Computed values

According to HSE06@PBE, a two-dimensional crystal of MgIn2Se4 has a conduction band minimum below the vacuum level of 4.2 eV. At the r2SCAN level, a two-dimensional crystal of HfS2 shows a conduction band minimum below the vacuum level of 5.0 eV. At the HSE06@PBE level, a sheet of GeSSe (remark: doubtful) shows a conduction band minimum below the vacuum level of 5.4 eV. According to PBEsol, a two-dimensional crystal of Hf2TiS6 (in-plane εxx = εyy = +1%) has a conduction band minimum below the vacuum level of 5.6 eV. At the PBEsol level, a two-dimensional crystal of InGaSe2 (in-plane εxx = εyy = +4%) shows a conduction band minimum below the vacuum level of 4.9 eV. According to r²SCAN+D4, a sheet of Ga4TeSeS2 (remark: doubtful) has a conduction band minimum below the vacuum level of 3.6 eV. According to rev-vdW-DF2, a two-dimensional crystal of Sn2SSe (+2.4% uniaxial strain along the shortest lattice vector) (remark: doubtful) has a conduction band minimum below the vacuum level of 3.6 eV. According to HSE06, a two-dimensional crystal of NiO8Cl2 has a conduction band minimum below the vacuum level of 4.4 eV.